With r²SCAN, we obtain for Sr3AgSn3 (C2/m) a bulk elastic modulus of 39 GPa. Calculations on VPt9Ga2 (No. 123) with r²SCAN yield a bulk elastic modulus of 243 GPa. With r²SCAN, we obtain for Ca8AuGa2 (No. 12) a bulk elastic modulus of 28 GPa. With r²SCAN, we obtain for YCoC (No. 131) a bulk elastic modulus of 136 GPa. With r²SCAN, we obtain for PbFCl-type samarium oxide chloride a bulk elastic modulus of 86 GPa. With r²SCAN, we obtain for GdLu3S6 (P21/m) a bulk elastic modulus of 80 GPa. With r²SCAN, we obtain for Hf4MnRh3 (No. 123) a bulk elastic modulus of 187 GPa. Calculations on Ba2Cu2ThSe5 (No. 12) with r2SCAN+rVV10 yield a bulk elastic modulus of 50 GPa. Calculations on C16H28N6O18P4Zn2 (No. 2) with r2SCAN+rVV10 yield a bulk elastic modulus of 30 GPa. With r²SCAN, we obtain for Mg7PtGe2 (No. 156) a bulk elastic modulus of 61 GPa. With r²SCAN, we obtain for Rh4IrPd (No. 123) a bulk elastic modulus of 276 GPa. With r²SCAN, we obtain for HfTi2Rh3 (No. 123) a bulk elastic modulus of 199 GPa. Calculations on CaIn2SnO6 (No. 146) with r²SCAN yield a bulk elastic modulus of 158 GPa. With r²SCAN, we obtain for Mg2RhO2(BO3) (No. 55) a bulk elastic modulus of 176 GPa. With r2SCAN+rVV10, we obtain for C30H24N4 (P-1) a bulk elastic modulus of 11 GPa. With r²SCAN, we obtain for Hf2Pt9Ag (No. 123) a bulk elastic modulus of 234 GPa. With r²SCAN, we obtain for SrRuIn4 (No. 51) a bulk elastic modulus of 61 GPa. With r2SCAN+rVV10, we obtain for Sn2SbTe (No. 141) a bulk elastic modulus of 53 GPa. With r²SCAN, we obtain for Er3Pd20P6 (No. 225) a bulk elastic modulus of 169 GPa. Calculations on ordered Hf1.5Zr0.5Au (No. 99) with r²SCAN yield a bulk elastic modulus of 138 GPa. Calculations on Y2Rh3PdIn2 (No. 156) with r²SCAN yield a bulk elastic modulus of 120 GPa. Calculations on ZrTe3 (P21/m) with r2SCAN+rVV10 yield a bulk elastic modulus of 33 GPa. Calculations on Co3Sb(PO4)4 (No. 6) with r2SCAN+U yield a bulk elastic modulus of 57 GPa. With r²SCAN, we obtain for Mo3Cr3Ge2 (No. 25) a bulk elastic modulus of 165 GPa. Calculations on NiHf8Te6 (No. 59) with r²SCAN yield a bulk elastic modulus of 66 GPa. Calculations on Ca4Mg (No. 12) with r²SCAN yield a bulk elastic modulus of 20 GPa. With r²SCAN, we obtain for YHf2Ir3 (No. 123) a bulk elastic modulus of 176 GPa. Calculations on Y3Au2In4 (No. 12) with r²SCAN yield a bulk elastic modulus of 75 GPa. Calculations on CaCrAl11 (No. 12) with r²SCAN yield a bulk elastic modulus of 79 GPa. With r²SCAN, we obtain for LaAu2Zn2 (I4/mmm) a bulk elastic modulus of 93 GPa. Calculations on lithium bisulfate (LiHSO4) (No. 14) with r2SCAN+rVV10 yield a bulk elastic modulus of 25 GPa. With r2SCAN+rVV10, we obtain for C16H36Ag2N8O8 (No. 2) a bulk elastic modulus of 18 GPa.